Relaxed structures from a DFT study of these cases:
- bis(ethylcyclopentadienyl)ruthenium adsorbed on a full inhibitor layer of butanoic acid (bound by nPrCOOH → C4H7O2* + ½ H2; 6.1 per nm²) on bare Cu(111)
- the reaction Ru(EtCp)2 → C14H17Ru* + H* (by C-H scission; Ru(EtCp)2 = bis(ethylcyclopentadienyl)ruthenium) at a full inhibitor layer of butanoic acid (bound by nPrCOOH → C4H7O2* + ½ H2; 6.1 per nm²) on bare Cu(111)
- the reaction Ru(EtCp)2 → Ru(EtCp)* + EtCp* (Ru(EtCp)2 = bis(ethylcyclopentadienyl)ruthenium) at a full inhibitor layer of butanoic acid (bound by nPrCOOH → C4H7O2* + ½ H2; 6.1 per nm²) on bare Cu(111)
- the reaction [C4H7O2]* + Ru(EtCp)2 → EtCp* + [C4H7O2]Ru(EtCp)* (Ru(EtCp)2 = bis(ethylcyclopentadienyl)ruthenium) at a full inhibitor layer of butanoic acid (bound by nPrCOOH → C4H7O2* + ½ H2; 6.1 per nm²) on bare Cu(111)
- bis(ethylcyclopentadienyl)ruthenium adsorbed on a full inhibitor layer of butanoic acid (bound by nPrCOOH → C4H7O2* + ½ H2; 6.1 per nm²), less one molecule per cell, on bare Cu(111)
- the reaction Ru(EtCp)2 → C14H17Ru* + H* (by C-H scission; Ru(EtCp)2 = bis(ethylcyclopentadienyl)ruthenium) at a full inhibitor layer of butanoic acid (bound by nPrCOOH → C4H7O2* + ½ H2; 6.1 per nm²), less one molecule per cell, on bare Cu(111)
- the reaction Ru(EtCp)2 → Ru(EtCp)* + EtCp* (Ru(EtCp)2 = bis(ethylcyclopentadienyl)ruthenium) at a full inhibitor layer of butanoic acid (bound by nPrCOOH → C4H7O2* + ½ H2; 6.1 per nm²), less one molecule per cell, on bare Cu(111)
- the reaction [C4H7O2]* + Ru(EtCp)2 → EtCp* + [C4H7O2]Ru(EtCp)* (Ru(EtCp)2 = bis(ethylcyclopentadienyl)ruthenium) at a full inhibitor layer of butanoic acid (bound by nPrCOOH → C4H7O2* + ½ H2; 6.1 per nm²), less one molecule per cell, on bare Cu(111)

They can include metastable forms and reference structures, such as a clean host or a free molecule. Learned potentials proposed many of the starting structures, and made any amorphous part.

A slab (C50Cu108H81O18Ru), relaxed in r2SCAN+rVV10 with the first 54 atoms held:
258
Lattice="13.0813 0 0 -6.5407 11.3288 0 0 0 32.5" pbc="T T F"
Cu 2.907 0 6
Cu 7.267 0 6
Cu 11.628 0 6
Cu 0.727 1.259 6
Cu 5.087 1.259 6
Cu 9.448 1.259 6
Cu -1.454 2.518 6
Cu 2.907 2.518 6
Cu 7.267 2.518 6
Cu 0.727 3.776 6
Cu 5.087 3.776 6
Cu 9.448 3.776 6
Cu -1.454 5.035 6
Cu 2.907 5.035 6
Cu 7.267 5.035 6
Cu -3.634 6.294 6
Cu 0.727 6.294 6
Cu 5.087 6.294 6
Cu -1.454 7.553 6
Cu 2.907 7.553 6
Cu 7.267 7.553 6
Cu -3.634 8.811 6
Cu 0.727 8.811 6
Cu 5.087 8.811 6
Cu -5.814 10.07 6
Cu -1.453 10.07 6
Cu 2.907 10.07 6
Cu 1.454 0 8.056
Cu 5.814 0 8.056
Cu 10.174 0 8.056
Cu -0.727 1.259 8.056
Cu 3.634 1.259 8.056
Cu 7.994 1.259 8.056
Cu 1.454 2.518 8.056
Cu 5.814 2.518 8.056
Cu 10.174 2.518 8.056
Cu -0.727 3.776 8.056
Cu 3.634 3.776 8.056
Cu 7.994 3.776 8.056
Cu -2.907 5.035 8.056
Cu 1.454 5.035 8.056
Cu 5.814 5.035 8.056
Cu -0.727 6.294 8.056
Cu 3.634 6.294 8.056
Cu 7.994 6.294 8.056
Cu -2.907 7.553 8.056
Cu 1.454 7.553 8.056
Cu 5.814 7.553 8.056
Cu -5.087 8.811 8.056
Cu -0.727 8.811 8.056
Cu 3.634 8.811 8.056
Cu -2.907 10.07 8.056
Cu 1.454 10.07 8.056
Cu 5.814 10.07 8.056
Cu 6.526 1.229 10.107
Cu 10.866 1.237 10.083
Cu 2.175 1.251 10.105
Cu 0.004 2.518 10.07
Cu 4.341 2.507 10.141
Cu 8.723 2.52 10.092
Cu 6.516 3.773 10.096
Cu 10.903 3.757 10.084
Cu -0.004 5.033 10.144
Cu 4.335 4.99 10.124
Cu 8.71 5.029 10.126
Cu -2.19 6.284 10.107
Cu 6.552 6.274 10.116
Cu 0.004 7.528 10.095
Cu 4.345 7.514 10.078
Cu 8.706 7.545 10.147
Cu -2.207 8.794 10.077
Cu 2.196 8.789 10.117
Cu 6.547 8.792 10.093
Cu 4.336 10.05 10.081
Cu -4.385 10.063 10.136
Cu 0.012 10.07 10.105
Cu -2.184 11.293 10.08
Cu 6.53 11.296 10.085
Cu 2.166 3.761 10.16
Cu 2.179 6.29 10.152
Cu 2.163 11.309 10.154
Cu 7.256 2.493 12.041
Cu 11.619 2.459 12.039
Cu 5.084 8.777 12.03
Cu 0.723 1.207 12.056
Cu 5.097 1.212 12.105
Cu 9.463 3.758 12.125
Cu -1.48 5.011 12.13
Cu 5.078 6.25 12.063
Cu -1.45 7.522 12.082
Cu 0.785 8.809 12.072
Cu -1.413 10.012 12.066
Cu -3.635 11.311 12.107
Cu 5.033 11.267 12.062
Cu 9.416 1.274 12.155
Cu 2.841 2.5 12.216
Cu 5.082 3.725 12.208
Cu 0.676 3.775 12.171
Cu 2.907 5.021 12.175
Cu 7.263 4.989 12.161
Cu -3.648 6.332 12.157
Cu 0.712 6.313 12.2
Cu 7.203 7.525 12.178
Cu 2.943 7.559 12.214
Cu -3.665 8.837 12.15
Cu 2.904 10.069 12.199
Cu 7.207 10.065 12.201
Cu 0.709 11.32 12.265
O -0.581 1.54 13.677
O 4.127 0.419 13.763
O -1.172 8.726 13.761
O 10.562 4.261 13.878
O 9.121 1.581 14.069
O 7.347 4.607 14.094
O 2.757 5.115 14.099
O -3.415 6.292 14.136
O 6.988 7.692 14.122
O 3.553 7.837 14.114
O -3.351 9.034 14.123
O 2.79 2.137 14.247
O 0.371 3.497 14.152
O 5.339 3.61 14.185
O 0.85 6.304 14.168
O 7.065 9.936 14.197
O 3.295 10.063 14.165
O 7.284 0.304 14.286
C -0.059 2.385 14.503
C -2.191 8.837 14.536
C 3.6 1.259 14.592
C -2.993 5.21 14.598
C 6.375 4.093 14.717
C 1.805 5.668 14.707
C 7.169 8.791 14.721
C 3.622 8.962 14.688
C 8.251 0.961 14.754
H 11.377 0.663 15.803
H 0.7 1.082 15.922
H 5.079 1.679 15.914
C 0.01 1.929 15.924
C 4.119 1.159 15.995
H 0.002 7.831 15.962
C -1.954 8.695 16.01
H -0.002 9.561 16.004
C 10.102 5.018 16.088
C 4.148 8.979 16.102
H 4.382 0.119 16.196
C 8.498 1.015 16.249
H 11.013 2.301 16.247
C 6.5 4.076 16.223
H -0.953 4.329 16.154
C 1.788 5.514 16.207
H 7.458 5.975 16.167
H 8.415 7.989 16.186
H 4.805 8.116 16.213
C 7.565 8.676 16.177
H 4.74 9.887 16.245
H 9.663 4.041 16.31
H -1.109 6.043 16.35
H -2.453 7.764 16.305
H -4.384 10.476 16.278
H 9.307 0.294 16.404
C 11.723 1.491 16.428
H 1.247 4.58 16.392
H 3.717 4.625 16.365
C -0.497 8.684 16.428
H 8.948 1.987 16.466
H 0.444 2.711 16.549
H 7.375 3.464 16.466
H 9.477 5.785 16.547
H -2.509 9.488 16.517
C -1.559 5.091 16.64
H 3.716 6.345 16.609
H 5.621 3.606 16.664
H 5.793 6.05 16.667
H 1.186 6.31 16.652
H 6.766 8.163 16.717
H 2.996 2.775 16.837
C 3.163 5.434 16.843
C 6.715 5.475 16.787
H -6.036 10.639 16.809
C -5.169 9.979 16.856
H 2.433 8.019 16.969
H 0.341 11.119 16.96
H 6.591 1.5 17.092
C 3.289 1.761 17.114
H 2.374 9.759 17.053
C 7.358 0.737 17.208
H 2.362 1.198 17.232
C 3.045 8.903 17.155
C 11.726 1.122 17.901
C -0.38 8.649 17.946
H 12.352 0.248 18.101
C -1.531 4.934 18.152
C 7.139 5.449 18.247
H 10.719 0.897 18.257
C 3.064 5.236 18.348
H 0.657 8.65 18.281
C -4.744 9.781 18.305
C 4.044 1.754 18.438
H 4.934 2.388 18.401
H 8.079 4.903 18.372
H -0.86 7.755 18.354
H -3.912 9.074 18.383
H -0.872 9.517 18.396
H -0.965 1.941 18.51
H -1.954 3.972 18.458
H -0.509 4.996 18.535
H 2.525 4.316 18.59
H -2.118 5.717 18.641
H 7.286 6.459 18.639
C 3.635 8.849 18.558
H 4.378 0.741 18.689
C 7.833 0.731 18.654
H 4.292 7.982 18.668
H 4.047 5.174 18.819
H 2.522 6.063 18.817
H 4.227 9.744 18.768
H -4.428 10.719 18.766
H 2.027 11.269 18.828
H 8.307 1.681 18.919
H 6.391 4.955 18.873
H 7.514 9.377 18.902
H 7.003 0.571 19.346
H 3.417 2.11 19.255
H 2.858 8.776 19.322
H 0.19 3.279 20.001
H 0.504 0.594 20.145
C 0.938 2.752 20.574
H 11.161 1.028 20.75
C 1.104 1.335 20.652
H -3.055 10.769 21
H 3.277 11.227 20.977
C 1.942 3.355 21.392
C 10.395 0.693 21.451
C 2.21 1.05 21.518
H 2.089 4.414 21.537
H 9.716 1.53 21.627
H -4.578 10.286 21.713
C -3.77 11.019 21.795
C 2.723 2.309 21.971
H 5.088 10.638 22.549
Ru 0.652 2.102 22.633
H 3.563 2.447 22.635
C 11.031 0.204 22.745
H 11.03 3.193 22.825
C -3.082 10.891 23.148
H 4.324 0.224 23.219
H -2.729 9.871 23.309
C 11.9 1.216 23.424
C -1.32 2.641 23.394
H 3.701 11.225 23.443
H -3.769 11.152 23.954
C -0.321 3.212 24.24
C -0.088 0.917 24.3
H -0.172 4.265 24.425
H -6.28 11.253 24.541
C 0.443 2.145 24.802
H 1.271 2.247 25.486

A slab (C50Cu108H81O18Ru), relaxed in r2SCAN+rVV10 with the first 54 atoms held:
258
Lattice="13.0813 0 0 -6.5407 11.3288 0 0 0 32.5" pbc="T T F"
Cu 2.907 0 6
Cu 7.267 0 6
Cu 11.628 0 6
Cu 0.727 1.259 6
Cu 5.087 1.259 6
Cu 9.448 1.259 6
Cu -1.454 2.518 6
Cu 2.907 2.518 6
Cu 7.267 2.518 6
Cu 0.727 3.776 6
Cu 5.087 3.776 6
Cu 9.448 3.776 6
Cu -1.454 5.035 6
Cu 2.907 5.035 6
Cu 7.267 5.035 6
Cu -3.634 6.294 6
Cu 0.727 6.294 6
Cu 5.087 6.294 6
Cu -1.454 7.553 6
Cu 2.907 7.553 6
Cu 7.267 7.553 6
Cu -3.634 8.811 6
Cu 0.727 8.811 6
Cu 5.087 8.811 6
Cu -5.814 10.07 6
Cu -1.453 10.07 6
Cu 2.907 10.07 6
Cu 1.454 0 8.056
Cu 5.814 0 8.056
Cu 10.174 0 8.056
Cu -0.727 1.259 8.056
Cu 3.634 1.259 8.056
Cu 7.994 1.259 8.056
Cu 1.454 2.518 8.056
Cu 5.814 2.518 8.056
Cu 10.174 2.518 8.056
Cu -0.727 3.776 8.056
Cu 3.634 3.776 8.056
Cu 7.994 3.776 8.056
Cu -2.907 5.035 8.056
Cu 1.454 5.035 8.056
Cu 5.814 5.035 8.056
Cu -0.727 6.294 8.056
Cu 3.634 6.294 8.056
Cu 7.994 6.294 8.056
Cu -2.907 7.553 8.056
Cu 1.454 7.553 8.056
Cu 5.814 7.553 8.056
Cu -5.087 8.811 8.056
Cu -0.727 8.811 8.056
Cu 3.634 8.811 8.056
Cu -2.907 10.07 8.056
Cu 1.454 10.07 8.056
Cu 5.814 10.07 8.056
Cu 6.536 1.247 10.137
Cu 10.884 1.233 10.053
Cu 2.176 1.252 10.097
Cu -0.002 2.529 10.066
Cu 4.343 2.505 10.146
Cu 8.695 2.534 10.113
Cu 10.875 3.76 10.077
Cu 0.01 5.029 10.115
Cu 4.333 4.988 10.121
Cu -2.207 6.292 10.092
Cu 6.539 6.262 10.102
Cu 0 7.523 10.092
Cu 4.349 7.531 10.113
Cu 8.707 7.531 10.149
Cu -2.207 8.794 10.071
Cu 2.196 8.787 10.111
Cu 6.544 8.796 10.089
Cu 4.36 10.035 10.109
Cu -4.37 10.062 10.115
Cu 0.004 10.06 10.09
Cu -2.17 11.299 10.078
Cu 2.157 11.29 10.109
Cu 6.532 11.31 10.069
Cu 2.162 3.762 10.163
Cu 6.525 3.751 10.167
Cu 8.694 5.022 10.163
Cu 2.182 6.295 10.154
Cu 9.441 1.242 12.035
Cu 0.722 1.253 12.04
Cu 11.578 2.494 12.028
Cu -1.48 5.033 12.047
Cu 5.089 1.207 12.12
Cu 5.056 6.243 12.063
Cu -1.46 7.521 12.081
Cu 7.242 7.523 12.137
Cu -3.678 8.819 12.139
Cu 0.781 8.784 12.062
Cu 5.137 8.775 12.126
Cu -1.426 10.002 12.061
Cu -5.832 10.129 12.121
Cu -3.622 11.317 12.09
Cu 5.049 11.295 12.073
Cu 2.823 2.515 12.207
Cu 7.285 2.453 12.203
Cu 5.059 3.724 12.213
Cu 0.639 3.783 12.193
Cu 9.467 3.757 12.187
Cu 2.881 5.032 12.18
Cu 7.231 5.026 12.208
Cu -3.635 6.295 12.202
Cu 0.69 6.304 12.189
Cu 2.932 7.575 12.234
Cu 2.927 10.083 12.171
Cu 0.715 11.26 12.194
O -0.632 1.498 13.633
O 4.061 0.442 13.776
O -1.207 8.733 13.757
O 6.26 8.131 13.911
O 7.709 2.131 14.121
O 9.959 3.941 14.113
O 2.663 5.099 14.096
O -3.397 8.98 14.105
O 3.446 10.128 14.1
O 7.135 10.174 14.136
O 2.669 2.129 14.225
O 0.22 3.474 14.191
O 5.234 3.682 14.179
O 6.993 5.076 14.168
O -3.373 6.171 14.163
O 0.728 6.239 14.155
O 3.136 7.91 14.198
O 0.672 11.277 14.201
C -0.194 2.346 14.506
C -2.232 8.818 14.524
C 3.487 1.265 14.59
C 6.878 9.034 14.587
C 7.632 1.018 14.72
C 6.157 4.328 14.748
C 9.841 5.045 14.717
C 1.691 5.626 14.699
C 3.471 9.014 14.704
H 11.116 0.655 15.601
H 8.168 7.933 15.762
C -0.235 1.865 15.921
H 0.437 1.003 15.959
C 3.974 1.179 16.003
H 4.887 1.783 15.952
H -0.092 7.754 15.979
C 7.353 8.641 15.958
C -2.01 8.695 16.002
H -0.021 9.482 16.041
C 8.152 0.974 16.144
H 10.754 2.277 16.123
C 3.979 8.992 16.124
H 4.315 0.16 16.187
H 8.89 0.168 16.164
C 6.324 4.149 16.241
H -1.124 4.314 16.184
C 9.929 5.016 16.222
C 1.673 5.46 16.198
H 4.635 8.123 16.197
C 11.431 1.437 16.297
H 8.684 1.908 16.333
H 7.193 3.49 16.342
H 3.594 4.56 16.343
H -2.562 7.798 16.309
H 4.573 9.89 16.305
H -4.445 10.306 16.299
H 1.133 4.523 16.377
H -1.265 6.032 16.36
C -0.563 8.622 16.445
H 7.342 5.998 16.5
H 6.571 8.069 16.454
H -2.53 9.525 16.487
H 0.157 2.632 16.591
H 5.459 3.62 16.64
H 9.468 4.092 16.581
H 9.37 5.86 16.633
H 1.072 6.252 16.649
H 3.609 6.286 16.557
C -1.701 5.088 16.691
C 3.054 5.381 16.817
C -5.247 9.784 16.826
H 2.712 2.679 16.876
H 2.28 7.981 16.949
H -6.055 10.512 16.941
C 6.582 5.424 17.026
H 5.677 6.038 17.027
H -0.007 11.174 17.009
C 3.09 1.686 17.129
H 2.21 9.713 17.129
C 7.097 0.754 17.223
H 2.215 1.041 17.237
H 6.382 1.573 17.189
C 2.887 8.858 17.179
C 11.319 0.958 17.734
H 12.007 0.132 17.934
H 10.311 0.6 17.945
C -0.484 8.566 17.965
H -4.046 8.514 18.12
C -1.592 4.942 18.201
C -4.793 9.308 18.2
C 2.981 5.201 18.325
H 0.543 8.495 18.325
C 3.857 1.712 18.447
H 4.69 2.42 18.41
H -1.03 7.702 18.352
H -0.93 9.459 18.415
H 11.544 1.746 18.456
H -1.941 3.958 18.527
H 7.958 4.579 18.473
H -0.561 5.062 18.545
C 7.017 5.138 18.456
C 7.675 0.689 18.628
H 2.475 4.269 18.583
H 4.148 7.865 18.633
C 3.493 8.738 18.57
H 4.277 0.726 18.67
H -2.203 5.689 18.716
H 3.973 5.175 18.783
H 2.422 6.018 18.792
H 7.445 8.906 18.771
H 4.091 9.62 18.814
H -4.353 10.121 18.783
H 1.802 11.162 18.758
H 8.245 1.593 18.865
H 0.28 2.877 19.009
H 6.273 4.539 18.989
H 7.169 6.06 19.021
H 3.215 1.996 19.28
H 2.726 8.633 19.342
H 6.878 0.597 19.369
H 0.42 0.265 19.701
C 0.723 2.478 19.909
H 10.162 0.258 20.267
C 0.804 1.097 20.27
H 10.141 2.963 20.681
C 1.351 3.243 20.941
H 1.443 4.319 20.956
C 10.194 0.075 21.343
H 1.834 10.208 21.323
C 1.482 1.018 21.527
H 4.32 10.55 21.498
C 10.617 2.642 21.597
H 8.114 0.583 21.716
Ru -0.348 2.163 21.766
C 1.827 2.344 21.95
C 2.251 11.066 21.855
C 10.758 1.28 22.024
H 1.697 0.113 22.077
H -1.804 4.57 22.533
C -1.865 3.493 22.577
H 2.273 10.83 22.92
H 3.68 2.586 22.951
H 2.661 4.859 22.974
C 2.611 2.696 23.176
C 11.444 1.303 23.283
C -1.355 2.662 23.625
C 2.348 4.103 23.697
H 11.708 0.431 23.865
H 1.283 4.246 23.89
H 2.389 1.96 23.954
H -0.846 3 24.515
H 2.898 4.285 24.621

A slab (C46Cu108H74O16Ru), relaxed in r2SCAN+rVV10 with the first 54 atoms held:
245
Lattice="13.0813 0 0 -6.5407 11.3288 0 0 0 32.5" pbc="T T F"
Cu 2.907 0 6
Cu 7.267 0 6
Cu 11.628 0 6
Cu 0.727 1.259 6
Cu 5.087 1.259 6
Cu 9.448 1.259 6
Cu -1.454 2.518 6
Cu 2.907 2.518 6
Cu 7.267 2.518 6
Cu 0.727 3.776 6
Cu 5.087 3.776 6
Cu 9.448 3.776 6
Cu -1.454 5.035 6
Cu 2.907 5.035 6
Cu 7.267 5.035 6
Cu -3.634 6.294 6
Cu 0.727 6.294 6
Cu 5.087 6.294 6
Cu -1.454 7.553 6
Cu 2.907 7.553 6
Cu 7.267 7.553 6
Cu -3.634 8.811 6
Cu 0.727 8.811 6
Cu 5.087 8.811 6
Cu -5.814 10.07 6
Cu -1.453 10.07 6
Cu 2.907 10.07 6
Cu 1.454 0 8.056
Cu 5.814 0 8.056
Cu 10.174 0 8.056
Cu -0.727 1.259 8.056
Cu 3.634 1.259 8.056
Cu 7.994 1.259 8.056
Cu 1.454 2.518 8.056
Cu 5.814 2.518 8.056
Cu 10.174 2.518 8.056
Cu -0.727 3.776 8.056
Cu 3.634 3.776 8.056
Cu 7.994 3.776 8.056
Cu -2.907 5.035 8.056
Cu 1.454 5.035 8.056
Cu 5.814 5.035 8.056
Cu -0.727 6.294 8.056
Cu 3.634 6.294 8.056
Cu 7.994 6.294 8.056
Cu -2.907 7.553 8.056
Cu 1.454 7.553 8.056
Cu 5.814 7.553 8.056
Cu -5.087 8.811 8.056
Cu -0.727 8.811 8.056
Cu 3.634 8.811 8.056
Cu -2.907 10.07 8.056
Cu 1.454 10.07 8.056
Cu 5.814 10.07 8.056
Cu 6.511 1.227 10.135
Cu 10.866 1.243 10.086
Cu 2.178 1.251 10.069
Cu -0.007 2.503 10.062
Cu 8.708 2.516 10.084
Cu 2.197 3.762 10.107
Cu 6.512 3.773 10.101
Cu 10.892 3.759 10.054
Cu -0.004 5.04 10.083
Cu 4.335 4.995 10.135
Cu 8.707 5.039 10.13
Cu -2.202 6.297 10.123
Cu 6.547 6.274 10.125
Cu -0.005 7.53 10.102
Cu 4.337 7.522 10.091
Cu -2.208 8.798 10.083
Cu 2.195 8.79 10.118
Cu 6.549 8.785 10.102
Cu -4.386 10.037 10.12
Cu 0.007 10.065 10.101
Cu 4.346 10.058 10.074
Cu -2.18 11.309 10.101
Cu 2.165 11.308 10.135
Cu 6.543 11.286 10.092
Cu 4.361 2.497 10.164
Cu 2.178 6.291 10.163
Cu 8.713 7.529 10.188
Cu 0.697 3.734 12.045
Cu 5.081 8.79 12.031
Cu 11.617 0.003 12.075
Cu 0.691 1.24 12.078
Cu 9.456 1.277 12.13
Cu -1.413 2.463 12.073
Cu 2.839 2.47 12.147
Cu 7.245 2.495 12.054
Cu 9.453 3.757 12.073
Cu -1.439 5.008 12.055
Cu 5.054 6.268 12.077
Cu -1.468 7.551 12.114
Cu 0.773 8.792 12.07
Cu -1.438 10.046 12.075
Cu -3.673 11.307 12.052
Cu 5.052 1.201 12.236
Cu 5.064 3.751 12.218
Cu 2.866 5.002 12.196
Cu 7.262 4.998 12.166
Cu 0.678 6.274 12.174
Cu 7.204 7.524 12.199
Cu -3.673 8.837 12.181
Cu 2.937 10.057 12.156
Cu 7.201 10.091 12.219
Cu 0.728 11.303 12.211
Cu -3.632 6.319 12.278
Cu 2.918 7.543 12.255
O -2.357 4.127 13.663
O -1.185 8.744 13.796
O 9.172 1.55 14.037
O 2.64 2.089 14.062
O 7.39 4.428 14.061
O 2.553 4.995 14.125
O 0.563 6.038 14.134
O 7.026 7.688 14.141
O 3.469 10.023 14.065
O 7.434 0.134 14.186
O 4.54 0.895 14.158
O 5.242 3.797 14.204
O 3.172 7.808 14.245
O -3.366 9.06 14.153
O 7.021 9.935 14.197
O -3.214 6.071 14.332
C -2.713 4.96 14.588
C -2.19 8.969 14.565
C 8.319 0.875 14.686
C 3.544 1.473 14.688
C 6.353 4.091 14.713
C 1.572 5.524 14.706
C 7.113 8.801 14.741
C 3.484 8.937 14.715
H 10.858 2.435 15.44
H -0.724 3.298 15.648
C -2.485 4.482 16
H 0.124 8.516 16.027
C -1.902 9.195 16.017
C -1.722 3.161 16.081
H 7.601 5.905 16.136
H -1.596 10.246 16.079
C 8.397 1.005 16.188
C 3.439 1.435 16.192
C 6.504 4.071 16.214
C 1.586 5.538 16.217
C 7.352 8.709 16.228
C 3.92 9.024 16.158
H 8.288 8.15 16.337
H 4.487 9.95 16.281
H 6.288 1.242 16.422
H 1.302 1.329 16.384
H 8.741 2.018 16.411
H 1.947 2.943 16.425
H 3.601 6.208 16.384
H -1.037 7.268 16.399
H 4.583 8.181 16.365
H 3.66 0.418 16.526
H 9.212 0.352 16.522
H 7.34 3.41 16.451
H 9.601 4.388 16.455
H 3.434 4.483 16.463
H 1.09 6.456 16.539
H 4.268 2.048 16.566
H 0.938 4.72 16.561
H -1.985 5.283 16.555
H 5.927 6.092 16.608
H 6.585 8.053 16.641
C -0.796 8.319 16.585
H -2.832 9.091 16.581
H 5.604 3.665 16.678
H -4.798 10.574 16.705
H 6.541 10.633 16.723
H 0.314 10.961 16.732
C 2.128 1.928 16.774
C 2.981 5.415 16.809
C 6.813 5.465 16.751
C 7.096 0.684 16.9
H 2.004 9.725 16.858
C -5.685 10.01 17
H 2.266 8.015 17.078
C 2.755 8.987 17.144
H 11.945 1.632 17.495
C 11.476 2.619 17.499
H 10.491 2.517 17.969
H -1.012 3.27 18.141
C -0.61 8.571 18.074
C 7.22 5.443 18.216
C 2.167 1.875 18.295
C 2.974 5.484 18.329
H -0.415 9.628 18.275
C 7.158 0.991 18.389
H 8.141 4.867 18.353
H 0.222 8.001 18.49
C 7.401 9.742 18.499
H 2.361 0.858 18.644
H 7.378 2.049 18.561
H 7.402 6.452 18.595
H -1.504 8.288 18.637
C 3.227 9.244 18.568
H 1.227 2.211 18.739
H 2.97 2.507 18.684
H 3.984 5.398 18.738
H 2.553 6.428 18.689
H 3.694 10.23 18.655
H 2.371 4.68 18.755
H 6.452 4.983 18.844
H 0.087 5.831 18.77
H 6.532 9.142 18.787
H -4.788 9.184 18.795
H 7.941 0.409 18.883
H 6.21 0.767 18.884
H 3.968 8.501 18.875
H -2.59 6.085 19.025
H -5.708 10.663 19.083
H 2.396 9.202 19.276
C -0.531 5.335 19.5
C -1.948 5.467 19.637
H 8.831 3.644 20.474
C -0.082 4.41 20.491
H 0.939 4.099 20.655
C -2.386 4.625 20.709
H -3.846 7.671 20.658
H 8.708 5.321 20.953
H -1.247 8.996 20.974
C 9.277 4.403 21.131
H -3.623 9.364 21.097
C -1.221 3.976 21.235
C -4.036 8.413 21.437
Ru -0.983 6.133 21.47
H 1.209 8.056 21.54
H 7.966 8.542 21.534
C -1.009 8.292 21.757
H -1.204 3.281 22.06
C 0.297 7.796 22.056
C 9.12 3.963 22.58
C -1.944 7.696 22.665
H 9.583 2.991 22.753
H 8.066 3.877 22.849
C -3.412 7.975 22.755
H -3.918 7.079 23.128
C 0.181 6.888 23.152
H 9.593 4.681 23.253
C -1.196 6.828 23.525
H -3.579 8.753 23.511
H 0.989 6.34 23.611
H -1.611 6.228 24.322
